First-principles data

GFN1-xTB (tight binding) gives a two-dimensional crystal of PtNbS4 (+2.4% equibiaxial in-plane strain) an E(ε) − E(0) of 6.997 meV per atom and an average in-plane stress σ2D (+ tensile, − compressive) of 1.349 N/m.
SevenNet-0 (machine-learned potential) predicts that monoclinic InSc2N3 (C2/m) (under biaxial strain of -2.4% in the (001) plane, other dimensions fixed) has an E(ε) − E(0) of 19.82 meV per atom and a mean in-plane stress σ∥ (positive = tensile) of -11.92 GPa.
SevenNet-l3i5 (machine-learned potential) gives PdNi7Ge7Si (Pm) (-1.6% biaxial strain in the (001) plane) an E(ε) − E(0) of 2.809 meV per atom and a mean in-plane stress σ∥ (positive = tensile) of -2.036 GPa.
SevenNet-0 (machine-learned potential) gives orthorhombic GdBaSi4 (Immm) (under biaxial strain of -1% in the (010) plane) (remark: doubtful: it relaxed to a cell whose proportions differ from the given one's by over 8%) an E(ε) − E(0) of 1.179 meV per atom and a mean in-plane stress σ∥ (positive = tensile) of -0.853 GPa.